Computed values

r2SCAN run on ordered MoVS3.5Te0.5 in No. 156, neutral antisite Te on the S sublattice (Te_S) (site 6 of 7), 36-atom cell (remark: doubtful) finished: electronic DOS in a window of about ±0.4 eV centered on the Fermi energy = 0.206 states/eV per atom
HISS run on LaPd4Sn2(001) surface in No. 136, 10.6 Å film finished: calculated bandgap energy = 0.0 eV
LDA run on TaSn, (001) film, about 11 Å thick, with Pb for the outermost Sn finished: electron work function = 4.4 eV
MACE-MPA-0 (machine-learned potential) run on CdHg2S3 in No. 8, neutral antisite Hg on the Cd sublattice (Hg_Cd), 30-atom cell, from the pure elements finished: formation energy E_f = 1.0 eV